We ran evGW0@r2SCAN on C$_{15}$H$_{10}$O$_{2}$ (P$\bar{1}$) (at 1 gigapascals) and found that its calculated band gap E$_{g}$ is 3.57 eV.

When Mg1 N4 Si1 Y2 (I$\bar{4}$2m) is calculated with mBJ, the electron effective mass is 0.38 mₑ.